rev-vdW-DF2 run on reaction MoCp(CO)2(NO)* → MoCp(CO)(NO)* + CO* on Mo(321) precovered with 10.8 NH per nm², simulation cell of 1.67 nm² in the surface plane (remark: the saddle has no imaginary mode on a rigid slab; an earlier saddle may be higher) finished: dTS(Mo-C), breaking bond = 3.27 Å, net atomic Bader charges summed over the adsorbate in the transition state = -2.66 e, ΔE_ZPE‡ for the forward reaction = -0.04 eV